Simulation summary

bare monoclinic HfO2(001), etch step NF3(g) → F (on 2 Hf) + NF2 (on 1 Hf) (NF3 breaking its N-F bond), 1.06 nm² cell by RPBE//r2SCAN+rVV10 (remark: not checked against measurements; the surface is metastable, as it has a lower form) → reactant adsorption energy before reaction (negative means binding) 0.24 eV, ΔE from the separated reactants to the product -0.13 eV